DFT results

| crystal | symmetry | functional | volume [Å³ per atom] |
|---|---|---|---|
| Ac5Pd2O12 | C2/m | DFT (r2SCAN) | 16.7 |